Calculated properties

Calculations on the Cl interstitial complexed with a substitutional C atom in diamond cubic Si [No. 227] (M_tot = 0 μ_B at q = +1, M_tot = 1 μ_B at q = 0) with DD-r2SCAN (remark: from an extrapolated curve; such values missed their lab check) yield a Franck–Condon relaxation energy in charge state 0 after a vertical transition from charge state +1 of 0.16 eV and a Huang–Rhys factor for lattice relaxation after the charge-state change +1 → 0, evaluated in charge state 0 of 6.5.
Calculations on the reaction H2* → 2 H* on Ru(10-15) precovered with 1.8 chd per nm² (1.69 nm² cell, chd: 1,3-cyclohexadiene) with optB88-vdW//rev-vdW-DF2 (remark: not checked against measurements; an adsorbed state may be short-lived; it may split as it lands) yield a reaction energy for separately adsorbed reactants and products of -0.68 eV.
With ωB97M-V/C-PCM//B3LYP-D4, we obtain for the aqueous cleavage of the Si-N bond of Si(NHSiH3)(NH2)2-NHSiH3 (a cluster model of silicon nitride) by water (helped by NH3) (3 further explicit waters, etchant at 1 mol/L, associative path) (remark: this method missed its lab check; ωB97M-V's Si-N barriers are far below those from measured etch rates) an activation free energy at 25 °C (largest rise from the reactants or any earlier minimum) of 80.6 kJ/mol and a log10 of the per-bond transition state theory rate in s⁻¹ at 25 °C in 1 M etchant of -1.3.
Calculations on an O atom (of a hydroxyl; neighbours Zn at 2.04 Å (which has 4 O), Zn at 2.08 Å (4 O), Zn at 2.15 Å (4 O); H at 0.983 Å; 0.98 Å from the defect) at interstitial H (charge +1; as a hydroxyl; nearest metals Zn at 2.4 Å, Zn at 2.5 Å, Zn at 2.5 Å, Ga at 3.0 Å and Zn at 3.0 Å) in amorphous Ga-Zn-O with Ga:Zn = 1:1 with LAK with a full core hole on r2SCAN geometries (remark: such values missed their lab check; a learned potential made the glass) yield an O K-edge NEXAFS onset shift referenced to the same atom without the defect of 2.26 eV and an O K-edge XAS spectral centroid relative to that of the same atom in the absence of the defect of 0.64 eV.
With r2SCAN molecular dynamics, we obtain for the recoil ejection of N from the surface of initially bare Cu(110), then modified (added N: 16.7 per nm²) (kick along the outward normal to the N atom, which has 4 N-Cu bonds to the surface and lies 0.05 Å below the highest atom, 0.72 nm² cell at 0 K) (remark: this method missed its lab check on differences between elements' cohesive energies; from the kinematics of one elastic head-on hit from behind, so not a sputtering threshold) a minimum He ion energy needed to transfer the threshold recoil energy of 8.66 eV, a minimum Ne ion energy needed to transfer the threshold recoil energy of 6.19 eV, a minimum Ar ion energy needed to transfer the threshold recoil energy of 7.79 eV, a minimum Kr ion energy needed to transfer the threshold recoil energy of 12.2 eV, a minimum Xe ion energy needed to transfer the threshold recoil energy of 17.2 eV and a knock-on threshold (incident electron energy) of 36.9 keV.
Calculations on an O atom (bonded to 2 In and 2 Ga; 3.38 Å from the defect) at interstitial H (charge +1; as a hydroxyl; nearest metals Ga at 2.6 Å, Ga at 2.6 Å, In at 2.7 Å, Zn at 2.8 Å and Ga at 2.8 Å) in amorphous In-Ga-Zn-O (In:Ga:Zn = 2:3:1) with r2SCAN meta-GGA (remark: not checked against measurements; a learned potential made the glass; includes a lasting rearrangement of the glass; without the cell's charged background, about 0.2 eV higher per unit of positive charge; with the core hole its sign may differ) yield an O 1s XPS binding energy shift (initial-state approximation) referenced to the mean of all O sites in the defect-free film of 0.08 eV and an initial-state ΔBE(O 1s) vs. the same atom without the defect of 0.22 eV.
With r2SCAN+rVV10, we obtain for the reaction O-H* + Ta(NMe2)5 → O-Ta(NMe2)4* + HNMe2 (first ligand exchange) on hydroxylated bixbyite In₂O₃(111) surface with a bridging OH density of 3.4 nm⁻² (1.78 nm² surface cell) a new Ta-O bond length in the product of 1.88 angstrom.
Calculations on the Se-for-N substitution at a threefold N bonded to three Ga, close to the interface between SiO₂ and the polar faces of Al₀.₂₅Ga₀.₇₅N (depth 1.1 Å in the Al₀.₂₅Ga₀.₇₅N, N-polar (0001̄) face against SiO₂, interface 2) with TASK (remark: one site in one model; shallow levels aren't counted; the defect moves or rebonds away from this site) yield a charge state with minimum formation energy at the Al₀.₂₅Ga₀.₇₅N VBM of 2 e and a thermodynamically stable charge state at EF = E_CBM in Al₀.₂₅Ga₀.₇₅N of 0.00 e.
Calculations on a freestanding Hf₀.₅Zr₀.₅O₂ membrane with (112) faces and 8 cation layers, derived from the tetragonal P42/nmc polymorph (indexed with a = 3.6 Å, b = 3.6 Å, c = 5.2 Å, alternating Hf/Zr layers, coverage of 5 H₂O per 37 Å² surface cell on each side) with LDA on r2SCAN+rVV10 geometries (remark: the same calculation in r2SCAN+rVV10 missed its lab check; it may have no barrier to the lower form; rough, as the bare film leaves this phase; only metastable) yield a total-energy change on adsorption per H₂O added to the pristine slab (negative if stabilizing) of -1.410 eV.
With r2SCAN on r2SCAN+rVV10 geometries, we obtain for an N atom (in C16H40N4Ta, which has no bond to the surface; bonded to H, 2 C and Ta; donating an H bond to O) of reacted Ta(NtBu)(NEt2)3 (turned into C16H40N4Ta (with H from the slab, with no bond to the surface)) on β-Si₃N₄(0001) termination carrying 6.0 OH + 6.0 NH per nm² (adsorbate coverage of 0.67 per nm²) (remark: the surface is metastable, as it has a lower form; other products may be lower) a ground-state QTAIM charge of N of -1.27 e, a net Bader charge of the core-ionized nitrogen atom, core-hole charge included of -1.22 e and a Bader electron gain ΔN of the adsorbate in response to core ionization (overestimates the transferred charge) of 0.09.
Calculations on interstitial H near the Al₂O₃–GaAs(001) interface (As-terminated GaAs) (depth 1.0 Å in GaAs from interface 2, bottom GaAs(001) face (As-terminated) in contact with Al₂O₃, As coordination 1 at charge +1 and 1 at charge -1) with TASK (remark: one site in one model; the same calculation in HSE06 missed its lab check) yield an E(+1/-1) − EV, with EV of GaAs of 0.60 eV.
With r2SCAN meta-GGA, we obtain for an O atom (bonded to 3 Ga; 3.58 Å from the defect) at interstitial H (charge +1; as a hydroxyl; nearest metals Ga at 2.4 Å, Ga at 2.5 Å, Ga at 2.9 Å, In at 3.0 Å and Ga at 3.1 Å) in amorphous In-Ga-O with In:Ga = 1:5 (remark: such values missed their lab check; a learned potential made the glass; includes a lasting rearrangement of the glass) a NQCC C_Q for ¹⁷O of 4.38 MHz and an electric-field-gradient (EFG) asymmetry η of 0.54.
Calculations on the Be interstitial complexed with a B dopant on a Ga site in wurtzite GaN (charge +1, spin 1/2, about Cs symmetry, nucleus: Ga with 4 N at 1.94 to 2.04 Å, 3.29 Å from the atom with the most spin) with HSE06 hybrid DFT (remark: this charge is never the stable one; the isotropic part lacks core polarization) yield a principal value of A(⁶⁹Ga) closest to zero of 300 MHz, a ⁶⁹Ga principal hyperfine coupling constant (second largest in magnitude) of 300 MHz and a gallium-69 hyperfine parameter along the principal axis of strongest coupling of 332 MHz.
Calculations on the etch step (*O)3Si(OH) + H2O(g) → (*O)2Si(OH)2 + *OH (H2O breaking the Si-O back bond) on α-quartz SiO₂(101̄0) with 7.6 × 10¹⁴ vicinal silanols cm⁻² (1.31 nm² surface cell) with HSE06-D3(BJ)//r2SCAN+rVV10 with a ωB97M-V cluster correction (remark: not checked against measurements) yield an adsorption energy E_ads before reaction (negative = exothermic) of -0.61 eV and a reaction energy from separated reactants to product of 0.15 eV.
With harmonic transition-state theory on r2SCAN+rVV10//rev-vdW-DF2, we obtain for breakdown of Al(C₂H₅)₃Cl already adsorbed on Al/Ru-terminated RuAl(110) into Al(C₂H₅)₂Cl* and C₂H₅* (remark: the same calculation in rev-vdW-DF2 missed its lab check on barriers; the slab's lower magnetic state isn't used) a log10 of the reverse rate coefficient in s⁻¹ per surface site at 300 °C, for unit coverages of the reacting species of -5.1.
Calculations on rock-salt SrO with 2 Be for Sr in 16 formula units (one quasi-random cell, stress-free, space group P-1, pseudocubic axes a ≤ b ≤ c, single domain at 0 K and fixed strain) with r2SCAN+rVV10 with PBEsol's Born charges and ε∞ (remark: not checked against measurements) yield a differential permittivity along c averaged over fields from −1 to +1 MV/cm of 14.6, a change in c-axis polarization from 0 to 1 MV/cm of 1.20 μC/cm² and an energy storage density at 1 MV/cm along c of 0.60 J/cm³.
Calculations on Sb adatom at a close-packed V(110) step with transition-state theory on r2SCAN+rVV10 with PBEsol's prefactor (remark: this method missed its lab check on barriers; the prefactor is assumed, and may be tenfold off) yield a kex,down per path (T = 25 °C) of 3.1e+08 s⁻¹, a kex,down per path (T = 100 °C) of 1.7e+09 s⁻¹, a kex,down per path (T = 250 °C) of 1.2e+10 s⁻¹ and a kex,down per path (T = 400 °C) of 3.5e+10 s⁻¹.
With r2SCAN meta-GGA, we obtain for a Hg dopant on an Al site in sapphire (Al₂O₃) (M_tot = 1 μ_B at q = +2, M_tot = 2 μ_B at q = +1) (remark: one charge would lose its carrier to a band; from an extrapolated curve; such values missed their lab check) a Franck–Condon relaxation energy in charge state +2 after a vertical transition from charge state +1 of 0.65 eV and a Huang–Rhys factor for lattice relaxation after the charge-state change +1 → +2, evaluated in charge state +2 of 11.
With r2SCAN+rVV10 with HSE06 band edges, we obtain for the W interstitial in rhombohedral Bi₂Te₃ (atoms exchanged with reservoirs of the pure elements) (remark: a lower state may be missing; not checked against measurements) a defect formation energy with EF halfway between the VBM and CBM of 2.68 eV and a thermodynamically stable charge state at EF = E_VBM + Eg/2 of 3 e.
With HSE06 ΔSCF, we obtain for an O atom (bonded to 1 Zn at 1.90 Å and 2 In at 1.99 to 2.08 Å; 2.9 Å from the defect's centre; 1.5 Å into the amorphous In3GaZn2O8 from the interface) at an O vacancy with added 2 H (charge +4; 2.3 Å into the amorphous In3GaZn2O8 from the interface) in a stack of a-Al₂O₃/a-In₃GaZn₂O₈ stack (remark: atoms' shifts narrowly missed their lab check; one small model of the interface; includes a wider rearrangement of the stack; an unsure alignment; the passivant doesn't stay bonded at the defect; the defect has rebonded away from its first site) an O 1s BE shift (reference: mean peak position inside the amorphous In₃GaZn₂O₈, defect absent) of -0.02 eV.
With r2SCAN with half a core hole, we obtain for an O atom (neighbours Ga at 1.86 Å (which has 4 O), Zn at 2.00 Å (4 O), Zn at 2.01 Å (4 O), Zn at 2.16 Å (4 O)) in amorphous Ga-Zn-O with Ga:Zn = 1:5 (defect-free quenched configuration #3, spectral broadening 1 eV, measured ZnO peak used as the energy calibration standard) (remark: not checked against measurements; a learned potential made the glass) an O K-edge absorption cross section at the 1st of 3 peaks of 0.99 Mb, a σ_peak (O K-edge, 2nd of 3 peaks) of 1.15 Mb and an O K-edge absorption cross section at the 3rd of 3 peaks of 0.70 Mb.
Calculations on the reaction HCl(g) → Cl(surface) + 1/2 H2(g) on 4H-SiC(112̄0) with 14.9 Cl per nm² adsorbed onto the initially bare surface (1.07 nm² surface cell) with RPBE//r2SCAN+rVV10 (remark: r2SCAN+rVV10 missed its lab check on metals; a rebuilt layer, which a real surface needn't reach) yield a mean energy change of the reaction on going from zero to this coverage of -0.52 eV.
Calculations on an Ag dopant on an Al site in wurtzite AlN (charge -1, spin 1/2, about C3v symmetry, nucleus: Al with 4 N at 1.84 to 1.91 Å, 4.97 Å from the atom with the most spin, mean of 3 alike) with DD-PBE0 on HSE06 geometries (remark: the isotropic part lacks core polarization) yield an isotropic ²⁷Al HFCC of 2.05 MHz and a ²⁷Al dipolar hyperfine coupling b (A∥ = a_iso + 2b) of 0.82 MHz.
Calculations on V_O+NH near the interface of amorphous La₂O₃ on amorphous SiO₂ (within non-crystalline La₂O₃, 1.8 Å from interface no. 1) with HISS (remark: one site in one model; the defect moves or rebonds away from this site; a lower structure may be missing; the passivant doesn't stay bonded at the defect; includes a wider rearrangement of the stack; an unsure charge correction; not checked against measurements) yield a passivation reaction energy (negative if exothermic) exchanging atoms with N₂ molecules and H₂ molecules, Fermi level at mid-gap of amorphous La₂O₃ of 0.75 eV and an energy of the passivation reaction with NH₃ that releases H₂ (negative = exothermic), EF at midgap of amorphous La₂O₃ of 1.98 eV.